Calculated properties

| Compound | Space group | Method | Result |
|---|---|---|---|
| MoTeS | P63mc, hexagonal | HSE06+D3 | calculated minimum direct band gap 1.85 eV; density 7.29 g/cc; formation energy ΔE_cp relative to the most competing phases 48 meV/atom |
| Na2HfH6 | P-62m, hexagonal | r2SCAN | density 4.35 g/cc; formation energy ΔE_cp relative to the most competing phases -121 meV/atom; crystal binding energy relative to isolated atoms 2.94 eV/atom |
| antimony telluroiodide | P3m1, trigonal | r2SCAN with spin-orbit coupling | VBM spin splitting (r2SCAN) 174 meV; r2SCAN-calculated Rashba SOC parameter α of the VB edge 1.80 eV Å; r²SCAN VB-edge uniaxial spin fraction 50 %; overall single-axis fraction of the VBM spin texture (r2SCAN) 50 %; CBM spin splitting (r2SCAN) 211 meV |
| AlPO4 | I-4 | the Bethe-Salpeter equation (on r2SCAN's bands, from G0W0's gap) | calculated first bright exciton energy (based on the G0W0 gap) 9.50 eV |
| AlSBr | Pca21, orthorhombic | r2SCAN+rVV10 | ΔE_f -1.3 eV/atom |
| PaNi | Cmcm | PBEsol | phonon-limited electrical resistivity at room temperature in the lowest-resistivity direction 19.73 μΩ cm; ρ_max/ρ_min over crystal directions 1.52; Ziman resistivity ρ_e-ph at T = 77 K 4.87 μΩ cm; phonon-limited TCR at room temperature 0.34 % per K; Drude scattering time τ at room temperature 8.9 fs; DFT-PBEsol intraband plasma frequency 4.87 eV |
| YScSe2 | P-3m1, trigonal | PBEsol | cell volume per atom 22 Å^3/atom |
| Sc2Pt3In | P-3m1, trigonal | r2SCAN | ΔE_f -1.1 eV/atom |